| Formula | Symmetry | Case | Functional | Result |
|---|---|---|---|---|
| V4W3Mn(110) | P4/mmm | 6.4 Å thin film | DFT (PBEsol) | work function Φ 4.9 eV |
| Ca2PtAu | Amm2 | (010) surface, 5.8 Å film | HSE12s | near-Fermi-level density of states (DOS, window half-width ≈ 0.2 eV) 0.376 states/eV per atom |